| Compound | Symmetry | Case | observed | Functional | Result |
|---|---|---|---|---|---|
| gadolinium iridium platinum silicide Gd₂Ir₃PtSi₄ | P4̄m2 | - | - | r2SCAN | calculated density 11.97 g/cm³; decomposition energy ΔEd (compound minus competing phases) 36 meV per atom; energy of cohesion 6.49 eV atom⁻¹; N(EF) 0.41 per eV per atom |
| cesium vanadium chloride Cs₃VCl₆ | P2₁/c | - | - | PBE | calculated density 3.05 g/cm³; decomposition energy ΔEd (compound minus competing phases) 22 meV per atom; energy of cohesion 3.37 eV atom⁻¹ |
| silver lead copper oxide Ag₄PbCu₂O₈ | I4/mmm | - | - | r2SCAN | calculated density 6.48 g/cm³; energy of cohesion 3.45 eV atom⁻¹; N(EF) 0.296 per eV per atom |
| PbI2 | Cmce | - | PbI2 (P-3m1): cohesive energy = 1.97 eV per atom; PbI2 (hexagonal, P-3m1): density = 6160 kg/m³ (298 K) | PBE | calculated density 5.04 g/cm³; decomposition energy ΔEd (compound minus competing phases) -674 meV per atom; energy of cohesion 2.53 eV atom⁻¹ |
| CsAuHg intermetallic | P6₃/mmc | - | - | PBE | calculated density 7.74 g/cm³; energy of cohesion 1.61 eV atom⁻¹; N(EF) 0.29 per eV per atom |
| titanium iridium germanide TiIrGe | Pnma | spin polarisation off | - | r2SCAN | calculated density 11.37 g/cm³; energy of cohesion 6.01 eV atom⁻¹; N(EF) 0.773 per eV per atom |
| rubidium manganese chloride Rb₂MnCl₄ | I4/mmm | - | density = 2.97 g/cm³ (K2NiF4 type, immersion) | r2SCAN+U+rVV10 | calculated density 3.02 g/cm³; decomposition energy ΔEd (compound minus competing phases) -3 meV per atom |
| Si3O4F4 | C2 | - | - | r2SCAN | calculated density 2.24 g/cm³; decomposition energy ΔEd (compound minus competing phases) 6 meV per atom; energy of cohesion 5.81 eV atom⁻¹ |
| Ba5Te4Se | I4/m | - | - | r2SCAN+rVV10 | calculated density 5.08 g/cm³; decomposition energy ΔEd (compound minus competing phases) 12 meV per atom; energy of cohesion 4.54 eV atom⁻¹ |
| AsP | P2₁3 | - | - | r2SCAN | calculated density 4.03 g/cm³; energy of cohesion 3.04 eV atom⁻¹ |
| lithium nickel platinum germanide LiNiPtGe | Pmmm | - | - | r2SCAN | calculated density 11.02 g/cm³; energy of cohesion 4.41 eV atom⁻¹; N(EF) 0.25 per eV per atom |
| PdTeS | Pc | - | - | r2SCAN | calculated density 6.05 g/cm³; decomposition energy ΔEd (compound minus competing phases) 36 meV per atom; energy of cohesion 3.41 eV atom⁻¹ |